{"formula": "La2MgZnTe5 (lanthanum magnesium zinc telluride)", "sg": "Cmc21", "case": "tellurium-site vacancy, site 4a at 0 0.29 0.02, in the growth that favours it most", "xc": "r2SCAN+rVV10 with HSE06 band edges", "remark": "further charges may be stable", "formation energy with the Fermi level at midgap [eV]": 1.51}
{"formula": "cubic yttrium oxide", "sg": "Ia-3", "case": "silicon on the yttrium site, site 24d at 0.28 0 0.25, in the growth that favours it most", "xc": "r2SCAN with HSE06 band edges", "formation energy with the Fermi level at midgap [eV]": 1.37}